## pristine C54 TiSi2(001), Cl atom (bonded to Ti of the surface; one of 3 alike) of reacted Si2Cl6 (split into Cl2Si2 (on Si and Ti), 3 × Cl (on Ti) and Cl (on Si and Ti)), 0.64 nm⁻² coverage
PBEsol ΔSCF on r²SCAN+rVV10 geometries results
remark: not checked against measurements; the thin slab distorts; the surface is metastable, as it has a lower form; other products may be lower
core-level Cl 2p3/2 binding-energy shift (relative to Cl bonded to Si in gaseous Si2Cl6, after adding the adsorbate-free surface's work function): -4.70 eV

## ZrBr4 (P2/c)
r²SCAN+rVV10//rev-vdW-DF2 results
remark: not checked against measurements; has imaginary modes
harmonic free energy of formation at 200 °C (from solid Zr and Br2 gas at 1 bar): -1.524 eV/atom
harmonic free energy of formation at 300 °C (from solid Zr and Br2 gas at 1 bar): -1.464 eV/atom
harmonic free energy of formation at 400 °C (from solid Zr and Br2 gas at 1 bar): -1.405 eV/atom

## porous organosilicate glass (SiCOH) with two methyl groups to three Si (modelled as Si27C18O45H54), reaction Si-CH3 + H2O → Si-OH + CH4 of one molecule with one Si-CH3 bond, at one 1.84 Å bond picked as typical, with the attacked Si bonded to 3 O and 1 C, and the leaving C to 3 H and 1 Si at angles of 110°, 111° and 111° to the bond
transition-state theory on r²SCAN+rVV10 results
remark: not checked against measurements; the glass is a bond-switching model; no tunnelling or back reaction
log10 of the prefactor in s⁻¹ (including the zero-point term, 25 °C): 13.5
log10 of the rate constant in s⁻¹ (once the molecule is beside the bond, 400 °C): -4.9
log10 of the rate per bond in s⁻¹ (in equilibrium with the gas at 1 bar, 400 °C): -8.2
log10 of the prefactor in s⁻¹ (including the zero-point term, 400 °C): 12.3
log10 of the rate constant in s⁻¹ (once the molecule is beside the bond, 900 °C): 2.1
log10 of the rate per bond in s⁻¹ (in equilibrium with the gas at 1 bar, 900 °C): -2.3

## Pt (No. 225), slip by 1/6[11-2] on the (111) plane, in-plane biaxial strain of −2% (negative = compressive)
r²SCAN results
slip vector length: 1.577 Å

## AlMe2Cl adsorbed on α-cristobalite SiO2(101) with 4.9 Si-H per nm², coverage 0.61 per nm², intact
HSE06-D3//r²SCAN+rVV10 results
remark: not checked against measurements; counts from the monomer, though the vapour can be largely dimers
adsorption energy (negative if bound): -0.77 eV

## CHF3 adsorption complex on OH-covered amorphous HfO2, with 6.7 OH groups/nm², molecularly adsorbed at 0.84 per nm²
ωB97M-V//r²SCAN+rVV10 results
remark: not checked against measurements; one small patch, and a learned potential made the glass
adsorption energy (negative if bound): -0.70 eV

## cyclic CCCH(O)CHCHCH adsorbed on the Ru(10-11) surface
rev-vdW-DF2 results
remark: this method missed its lab check
formation energy (against H2O(g), CH4(g) and H2(g)): 5.49 eV

## OH/H-terminated Si(100)-(2×1) (one of each per dimer, all OH on the same side of the dimer row), C atom (in C3H7O; bonded to H, O and 2 C) of reacted acetone (turned into C3H7O (with H from the slab, on Si)), 0.85 nm⁻² coverage
PBEsol ΔSCF on r²SCAN+rVV10 geometries results
remark: other products may be lower
core-level C 1s binding energy (from the vacuum level of the adsorbate-free surface, calibrated to one measured line): 290.62 eV

## bare α-Al2O3(0001), ligand transfer O* + CCl4 → O-CCl3* + Cl*, which hands Cl to a top Al atom (originally bonded to 3 O), 1.37 nm² cell
HSE06-D3(BJ)//r²SCAN+rVV10 results
remark: not checked against measurements; other bonds change too; the saddle may be that of another motion
reverse barrier: 2.72 eV

## wurtzite ZnO, (0001) film at +1% biaxial strain, uniform polarization reversal through the layered hexagonal structure
LDA results
spontaneous polarization (half the charge switched along c): 83.7 μC/cm²

## water-induced Ga–As bond scission in aqueous GaCl2(H2O)-AsH2 (a molecular model of GaAs), +3 explicit H2O, pure H2O, hydrolysis
LC-ωPBE-D3(BJ)/SMD//B3LYP-D4 results
remark: this method missed its lab check; the metal has fewer neighbors than in many solids, so may react far more easily than its film; the metal may hold too few waters; ωB97M-V's barriers on metals are below measured ones
Gibbs energy barrier at 25 °C (largest rise from the reactants or any minimum reached first): 53.0 kJ/mol
log10 of the Eyring rate per bond in s⁻¹ (25 °C, in pure water): 3.5

## extra Ba atom in OSG (SiCOH) with a methyl group on every Si, charge state q = +1, electron chemical potential at midgap, average over the cells' most stable sites
r²SCAN results
remark: not checked against measurements; the glass is a bond-switching model
solution energy (against bulk Ba): -0.30 eV
solution energy (against a free Ba atom): -2.31 eV

## CHCHC adsorbed on Mo/N-terminated β-Mo2N(001)
optB88-vdW//rev-vdW-DF2 results
remark: the same calculation in rev-vdW-DF2 missed its lab check
formation energy (against CH4(g) and H2(g)): 3.37 eV

## two-atom system of uncharged O and Rh in free space, lowest-energy state found, with respect to the isolated atoms
scalar-relativistic Hartree-Fock results
remark: not checked against measurements
interaction energy (0.45 Å apart): 980.7 eV
interaction energy (0.5 Å apart): 725.6 eV
interaction energy (0.6 Å apart): 391.8 eV
interaction energy (0.7 Å apart): 212.4 eV
interaction energy (0.8 Å apart): 118.6 eV
interaction energy (0.9 Å apart): 68.41 eV

## thermal ALD of Ir on Ir(211) from Ir(MeCp)(cod), then O2, then H2, doses: 10 Pa for 2 s then 100 Pa for 10 s then 100 Pa for 10 s, with 5 s purges, cod: 1,5-cyclooctadiene
a mean-field microkinetic model on rev-vdW-DF2 (worse than guessing on published processes) results
remark: this model missed its lab check; every site acts as a step edge in the model; the precursor already loosens a ligand as it lands; the model has no sink for the precursor's carbon, so any that stays limits growth; etching; that may be false, as this functional puts deposition too far uphill; the outcome rests on a by-product's vapour pressure, which is very unsure; etching may be this functional's error
net Ir growth per cycle (400 °C): -5.4 atoms/nm²

## bare Mo(110), reaction BuNH2 → C4H10N* + H* (by N-H scission; BuNH2 = butylamine), 1.12 nm² cell, gas at 10 Pa
transition-state theory on rev-vdW-DF2//r²SCAN+rVV10 results
remark: this method missed its lab check on sticking probabilities; with estimated vibrations
log10 of the rate constant of the reaction from the adsorbed state in s⁻¹ (250 °C): 7.3

## fluorine-on-oxygen substitutional defect in amorphous indium-gallium-zinc oxide (In:Ga:Zn molar ratio of 10:1:1), O site, original bond lengths 2.03 Å (Zn) and 2.13, 2.16, 2.37 Å (In), Fermi energy at the CBM, relative to ½F2 and ½O2
r²SCAN results
remark: a learned potential made the glass; not checked against measurements; one site in one model; in a larger cell the conduction band may take its electrons
formation energy (charge -1): 0.18 eV

## m-ZrO2, substitutional Co on the Zr site, N↑ − N↓ equivalent to 4 μB at q = -1 and 3 μB at q = -2
r²SCAN results
remark: such values missed their lab check
relaxation energy (charge -1, from the geometry of charge -2): 0.79 eV
Huang Rhys factor (charge -1, from the geometry of charge -2): 16
effective phonon energy (charge -1, along the -1/-2 configuration coordinate): 42 meV
relaxation energy (charge -2, from the geometry of charge -1): 0.84 eV
Huang Rhys factor (charge -2, from the geometry of charge -1): 17
effective phonon energy (charge -2, along the -1/-2 configuration coordinate): 41 meV

## amorphous In-Zn mixed oxide with a molar In-to-Zn ratio of 1:3, O atom (bonded to 1 In and 3 Zn; 3.25 Å from the defect) at interstitial H (charge +1; as a hydroxyl; nearest metals Zn at 2.2 Å, Zn at 2.3 Å, In at 2.7 Å, In at 2.8 Å and Zn at 2.9 Å)
r²SCAN results
remark: such values missed their lab check; a learned potential made the glass
quadrupole coupling C_Q of ¹⁷O: -1.33 MHz
field-gradient asymmetry η: 0.59

## gaseous Y(SiH3)Cl2, name: dichloro(silyl)yttrium
ωB97M-V//ωB97X-D3(BJ) results
Y 4d share of the extra electron's orbital in the relaxed anion: 39 %
Y 5s share of the extra electron's orbital in the relaxed anion: 37 %
share of the extra electron's orbital in the relaxed anion that lies outside the free atoms' occupied shells: 20 %
root-mean-square radius of the extra electron's orbital in the relaxed anion: 2.1 Å

## reaction Sc(CH3CH(CH2)CH3)Cp2* + H* → ScCp2* + CH3CH(CH3)CH3* on Al/Sc-terminated Al3Sc(111)
harmonic transition-state theory on RPBE//rev-vdW-DF2 results
remark: a pose with a barely broken bond is lower
log10 of the forward rate constant in s⁻¹ (200 °C, per site at unit coverages): 4.6
log10 of the forward rate constant in s⁻¹ (300 °C, per site at unit coverages): 6.2
log10 of the forward rate constant in s⁻¹ (400 °C, per site at unit coverages): 7.2

## W (No. 229), freestanding 0.67-nm-thick (110)-oriented thin film, 3-atomic-layer slab, ordered F adsorption on the top side at a coverage of 7 × 10¹⁴ atoms/cm², conduction along [001] at 300 K
PBEsol + non-self-consistent spin-orbit coupling on rescaled r²SCAN geometries results
remark: not checked against measurements
ballistic conductance per width (Fermi level shifted by -0.2 eV): 10.1 G₀/nm
ballistic conductance per width (Fermi level shifted by -0.1 eV): 9.07 G₀/nm
ballistic conductance per width (Fermi level shifted by +0.1 eV): 8.49 G₀/nm
ballistic conductance per width (Fermi level shifted by +0.2 eV): 8.62 G₀/nm

## As dangling bond (backed by one Al, one Ga and one In) with added H near the interface of Al2O3 on As-terminated In0.5Ga0.5As(001), top interface Al2O3/In0.5Ga0.5As(001) with As termination, no. 1, 1.1 Å on the In0.5Ga0.5As side
HISS results
remark: one site in one model; a lower structure may be missing; not checked against measurements
passivation reaction energy (negative if exothermic) exchanging atoms with H2 molecules (Fermi level at mid-gap of In0.5Ga0.5As): -0.35 eV

## β-phase Si3N4(0001) covered by 6.0 OH and 6.0 NH per nm², reaction O-H* + Ru(EtCp)2 → O-Ru(EtCp)* + EtCpH (Ru(EtCp)2 = bis(ethylcyclopentadienyl)ruthenium) at a full inhibitor layer of bis(dimethylamino)dimethylsilane (bound by SiMe2(NMe2)2 + H* → SiC4H12N* + C2H7N; 2.0 per nm²), less one molecule per cell,, in-plane cell area 1.50 nm²
rev-vdW-DF2//r²SCAN+rVV10 results
remark: not checked against measurements; from a constrained structure, not a true saddle; the slab has a lower form
transition-state energy (relative to the separated reactants): 0.25 eV
activation barrier (from the adsorbed state): 1.30 eV
shift of the transition-state energy by the inhibitor (inhibited less uninhibited surface, each at its best site): -0.60 eV